Simulation summary

TASK predicts that an O vacancy with added H near the interface of amorphous Al2O3 on amorphous SiO2 (0.5 Å into the amorphous SiO2 from interface 1) (remark: one site in one model; includes a wider rearrangement of the stack; an unsure charge correction; the same calculation in HSE06 missed its lab check) has a transition level above valence band of amorphous Al2O3 (+1/-1) of 3.83 eV.